We ran r2SCAN meta-GGA on monoclinic Mn2 Na3 Sc1 Se6 (#12) and found that its nearest-neighbour bond length d(Mn–Se) is 2.63 Å, its nearest-neighbour bond length d(Sc–Se) is 2.70 Å and its nearest-neighbour bond length d(Na–Se) is 2.93 Å. When monoclinic TaS3 (tantalum trisulfide) (#11) is calculated with r2SCAN+rVV10, the mean Bader charge on tantalum atoms is 2.12 e and the mean Bader charge on sulfur atoms is -0.71 e. When monoclinic Ag2 C2 O6 Zn1 (#12) is calculated with r2SCAN meta-GGA, the E_f is -1.1 eV atom⁻¹. When hexagonal Cu4 Ge2 Hf3 (#189) is calculated with r2SCAN meta-GGA, the calculated band gap including spin-orbit coupling is 0.00 eV. We ran r2SCAN meta-GGA on tetragonal Ba2 Pd1 Pt4 Sb3 (#115) and found that its ε2^inter(0.5 eV) is 40, its ε2^inter(0.75 eV) is 23, its ε2^inter(1 eV) is 16, its ε2^inter(1.25 eV) is 15, its ε2^inter(1.5 eV) is 17 and its ε2^inter(2 eV) is 13. When tetragonal Cu1 Pt1 Rh1 Ta1 (#119) is calculated with r2SCAN meta-GGA, the electric field gradient Vzz at Cu is -3.02 ×10²¹ V/m², the ηQ(Cu) is 0.00, the magnitude of e²qQ/h at the Cu site is 16.1 MHz and the highest pure quadrupole resonance frequency of copper is 8.04 MHz. We ran HSE06 hybrid DFT on tetragonal Mg2CoH5 (magnesium cobalt hydride) (#107) and found that its calculated minimum direct band gap is 2.65 eV and its calculated band gap including spin-orbit coupling is 1.03 eV. In experiments on Mg2CoH5 (P4/nmm), the band gap is 2.0 eV (empty Mg p-states to valence band edge, X-ray absorption and emission). When orthorhombic Al1 Ta2 Zn1 (#38) is calculated with r2SCAN meta-GGA, the DOS at EF with SOC is 0.46 per eV per atom and the cohesive energy per atom with spin-orbit coupling (SOC) is 5.19 eV atom⁻¹. We ran r2SCAN meta-GGA on monoclinic PdSeO4 (palladium selenate) (#15) and found that its mean Bader charge on palladium atoms is 1.05 e, its mean Bader charge on selenium atoms is 2.90 e and its mean Bader charge on oxygen atoms is -0.99 e. When hexagonal Ag1 Lu1 Pb1 (#189) is calculated with r2SCAN meta-GGA, the ωp is 1.67 eV, the root-mean-square Fermi velocity is 4.63 ×10⁵ m/s, the figure of merit ρ0λ is 85.3 ×10⁻¹⁶ Ω m², the minimum plasma frequency is 1.40 eV, the largest principal value of ωp is 2.11 eV and the ρλ product along the best axis is 54.5 ×10⁻¹⁶ Ω m². We ran r2SCAN meta-GGA on monoclinic La2 Ru2 Zn1 (#15) and found that its average interband ε₂ between 800 and 2500 nm is 36. We ran r2SCAN+rVV10 on Rb6Au2OCl2 (C2/m) and found that its calculated minimum direct band gap is 1.53 eV and its calculated band gap including spin-orbit coupling is 1.47 eV. We ran r2SCAN meta-GGA on rhombohedral Co1 Cu1 Ni3 (#160) and found that its worst-axis ρ0λ is 10.6 ×10⁻¹⁶ Ω m² and its spin polarisation of the current is 41 %. When monoclinic Co1 Ni6 W2 (#12) is calculated with r2SCAN meta-GGA, the magnetic moment per atom is 0.0 μ_B/atom. When tetragonal Rh1 V5 W4 (#123) is calculated with r2SCAN meta-GGA, the PDOS(EF) of vanadium 3d orbitals per eV per atom of V is 0.72, the PDOS(EF) of tungsten 5d orbitals per eV per atom of W is 0.37 and the PDOS(EF) of rhodium 4d orbitals per eV per atom of Rh is 0.69. When hexagonal As4 Ca1 Ru6 (#187) is calculated with r2SCAN meta-GGA, the occupation n_4d per Ru atom is 7.4, the normalized first moment of the occupied Ru 4d projected density of states about EF is -2.35 eV, the occupation n_4s per As atom is 1.5, the normalized first moment of the occupied As 4s projected density of states about EF is -12.17 eV, the occupation n_4p per As atom is 3.4 and the normalized first moment of the occupied As 4p projected density of states about EF is -4.65 eV. When LaMgPd4Sb2 (R-3m) is calculated with r2SCAN meta-GGA, the N(EF) is 0.38 per eV per atom. We ran r2SCAN meta-GGA on monoclinic Ag1 Al1 Zn4 (#15) and found that its worst-axis ρ0λ is 13.0 ×10⁻¹⁶ Ω m². We ran r2SCAN+rVV10 on monoclinic Cu(BF4)2 (copper fluoroborate) (#12) and found that its E_f is -2.7 eV atom⁻¹. We ran r2SCAN meta-GGA on monoclinic B2 Pd2 Pt3 (#12) and found that its nearest-neighbour bond length d(Pt–B) is 2.12 Å and its nearest-neighbour bond length d(Pd–B) is 2.14 Å. When tetragonal F12 H1 I2 K1 (#140) is calculated with r2SCAN meta-GGA, the avg. Bader vol. (K) is 18.7 Å3, the avg. Bader vol. (H) is 0.9 Å3, the avg. Bader vol. (I) is 12.5 Å3 and the avg. Bader vol. (F) is 16.3 Å3. When monoclinic Ag1 O6 Pu1 Ru1 (#15) is calculated with r2SCAN+U, the magnitude of ms(Ag) with SOC is 0.24 μB, the magnitude of ms(Pu) with SOC is 2.55 μB and the magnitude of ms(Ru) with SOC is 1.16 μB. When rhombohedral Al2 Au2 Ca1 Mg2 (#166) is calculated with r2SCAN meta-GGA, the width of the photon-energy range with hyperbolic dispersion is 0.00 eV and the average interband ε₂ between 800 and 2500 nm is 26. We ran r2SCAN shifted to the HSE06 gap on monoclinic Al1 Cr2 Na3 Se6 (#12) and found that its calculated onset–gap separation (E_onset − E_gap) is 0.31 eV, its direct optical absorption onset E_onset at 10 μm⁻¹ is 2.45 eV, its α at 589 nm (direct transitions only) is 1.2 per μm and its limiting efficiency of a 0.5-micrometre-thick solar cell based on the direct absorption spectrum is 17.1 %.